Computed values

| Compound | Symmetry | Functional | Result |
|---|---|---|---|
| Zr₂GeAs | R3̄m | DFT-r2SCAN | ρλ along the worst axis 14.3 ×10⁻¹⁶ Ω m² |
| SrLa3Au4 | P4/mmm | DFT-r2SCAN | ρλ along the worst axis 12.8 ×10⁻¹⁶ Ω m² |
| Ta₂Ni₉Au | P4/mmm | DFT-r2SCAN | ρλ along the worst axis 60.3 ×10⁻¹⁶ Ω m²; spin polarisation of the current -4 % |
| LaFe₂GeSi | I4mm | DFT-r2SCAN | ρλ along the worst axis 22.3 ×10⁻¹⁶ Ω m²; spin polarisation of the current 73 % |
| CaY₅Ag₆ | Cmmm | DFT-r2SCAN | ρλ along the worst axis 16.6 ×10⁻¹⁶ Ω m² |
| CoIrS₄ | P2₁/c | DFT-r2SCAN | ρλ along the worst axis 116 ×10⁻¹⁶ Ω m²; spin polarisation of the current 38 % |
| ordered CaHg₀.₇₅Cd₀.₂₅ | R3̄m | DFT-r2SCAN | ρλ along the worst axis 11.9 ×10⁻¹⁶ Ω m² |
| Mg5Zr7 | Cm | DFT-r2SCAN | ρλ along the worst axis 49.2 ×10⁻¹⁶ Ω m² |
| Ti₂SnC MAX phase | - | DFT-r2SCAN | ρλ along the worst axis 26.5 ×10⁻¹⁶ Ω m² |
| CrB-type HfNi | - | DFT-r2SCAN | ρλ along the worst axis 17.6 ×10⁻¹⁶ Ω m² |
| Pd4PtCu3 | Pmma | DFT-r2SCAN | ρλ along the worst axis 25.1 ×10⁻¹⁶ Ω m² |
| MgMn₄S₆ | P1̄ | DFT-r2SCAN | ρλ along the worst axis 450 ×10⁻¹⁶ Ω m² |